HSE06 ΔSCF on r2SCAN+rVV10 geometries predicts that a C atom (in a molecule with no bond to the surface; bonded to 2 H and 2 C; one of 2 alike) of intact adsorbed 3-hexyne on α-cristobalite SiO2(101) with 4.9 single silanols per nm² (coverage 0.61 per nm²) (remark: its lab check passed, but had no case like this) has a C 1s core-electron binding energy (CEBE) from the adsorbate-free substrate's vacuum level on a scale anchored to one measured line of 290.98 eV.

HISS predicts that S on Si's site next to Sn on Si's site in diamond cubic Si (space group Fd-3m) (net spin 0 μB at charge +2 and 1 μB at charge +1) has a mass-weighted lattice relaxation ΔQ between the +2 and +1 charge states of 0.64 amu^½ Å and a max. atomic displacement, +2/+1 of 0.04 Å.

scalar-relativistic PBE0 predicts that a neutral He atom interacting with a neutral Kr atom in vacuum (lowest-lying state found, measured from the free-atom dissociation limit) (remark: the same calculation in r2SCAN missed its lab check on noble gases' repulsion below 80 eV) has a potential energy of interaction with the atoms 0.3 Å apart of 628.6 eV, a potential energy of interaction with the atoms 0.35 Å apart of 451.0 eV, a potential energy of interaction with the atoms 0.4 Å apart of 335.7 eV, a potential energy of interaction with the atoms 0.45 Å apart of 254.4 eV, a potential energy of interaction with the atoms 0.5 Å apart of 194.5 eV and a potential energy of interaction with the atoms 0.6 Å apart of 116.4 eV.

ωB97M-V//ωB97X-D3(BJ) gives gaseous RuHCl2⁻ (anion of: dichlorohydridoruthenium) a ground state multiplicity M of 3.

transition-state theory on r2SCAN+rVV10 predicts that the reaction O-H* + APTES → O-Si(OEt)2(C3H8N)* + EtOH (APTES = (3-aminopropyl)triethoxysilane) on a-HfO2 (6.7 OH/nm²) (lateral cell area 1.19 nm², under 10 Pa of gas) (remark: not checked against measurements; one patch of a glass that a learned potential made; with estimated vibrations) has an EA (Arrhenius) for volatile product desorption at 250 °C of 0.61 eV, a log10 of the pre-exponential factor for product desorption in s⁻¹ at 250 °C of 16.3 and a log10 of the desorption rate constant of the gaseous product in s⁻¹ at 250 °C of 10.4.

DFT-r2SCAN predicts that oxygen vacancy near the a-HfO2/a-InGa3Zn2O8 interface (a-InGa3Zn2O8 side, 4.1 Å from interface 1, local coordination 1 Ga + 2 In) (remark: one site in one model; a nearby site is lower; a lower structure may be missing; the same calculation in HSE06 missed its lab check) has a U_eff (q = +1) of 0.03 eV.

transition-state theory on optB88-vdW//r2SCAN+rVV10 predicts that the reaction [CH3S]* + Ru(tmm)(CO)3 → [CH3S]Ru(tmm)(CO)2* + CO (Ru(tmm)(CO)3 = tricarbonyl(trimethylenemethane)ruthenium) at a full inhibitor layer of methanethiol (bound by MeSH → CH3S* + ½ H2; 6.2 per nm²), less one molecule per cell, on TiN(100) (clean surface) (lateral cell area 1.78 nm², under 10 Pa of gas) (remark: not checked against measurements; an unconfirmed saddle; with estimated vibrations) has a log10(r_net / s⁻¹) per site at 150 °C, competing reactions neglected of -18.1, a log10(r_net / s⁻¹) per site at 250 °C, competing reactions neglected of -15.1 and a log10(r_net / s⁻¹) per site at 350 °C, competing reactions neglected of -13.0.

ωB97X-D3(BJ) predicts that gaseous CFBr2I (name: dibromofluoroiodomethane) has a Hirshfeld charge on C of 0.03 e, a Hirshfeld charge on F of -0.07 e, a Hirshfeld charge on each Br atom of 0.00 e and a Hirshfeld charge on I of 0.04 e.